First-principles data

formula, case, functional, result
CCHC(C)O/Mo(321), -, rev-vdW-DF2, net Bader charge of the adsorbate -2.46 e; change in work function due to adsorption of one adsorbate per 1.11 nm² 0.05 eV; wavenumber of the stiffest harmonic adsorbate mode 2973 cm⁻¹
"AsH3 adsorbed on Ru(0001), with a full layer of H in fcc hollows", "coverage 0.99 per nm², intact", r²SCAN+rVV10, net Bader charge of the adsorbate 0.27 e; ΔWF on adsorption -0.83 eV